When a neutral S vacancy (site 6 of 8) in VMo2TaS8 (P3m1) (36-atom cell, from the pure elements) is calculated with r2SCAN+D3(BJ), the E_f is 3.19 eV.

When the neutral Ru vacancy in NiRu2Y3 (No. 123) (24-atom supercell) is calculated with DFT (PBEsol), the DOS near EF (about ±0.4 eV) is 0.509 states/eV per atom.

We ran HSEsol on a (101)-oriented Hf5N4 surface (No. 87) (thickness t = 11.5 Å) and found that its DOS near EF (about ±0.2 eV) is 0.349 states/eV per atom.

We ran r2SCAN meta-GGA on Sb on the Mg site in MgLi2Cl4 (No. 65) (1 of 4 replaced) and found that its substitutional energy is 5.81 eV.

We ran rMS-RPBEl on a (11-20)-oriented CrRbF6 surface (No. 148) (thickness t = 11.3 Å) and found that its largest atomic spin magnetic moment is 0.985 μ_B.

We ran BEEF-vdW on a (11-20)-oriented LiKS surface (No. 194) (thickness t = 6.2 Å) and found that its E_vac − E_CBM is 2.56 eV.

We ran r2SCAN+SOC on Cd substituting for Ga (site 3 of 4) in Ga4AlPSb4 (R3m) (1 in 12) and found that its DOS near EF (about ±0.4 eV) is 0.134 states/eV per atom.

When the neutral S vacancy (next to 3 Hg and 1 Zn) in ZnHgSSe (No. 6) (32-atom supercell, referenced to the pure elements) is calculated with r2SCAN meta-GGA, the E_f is 1.42 eV.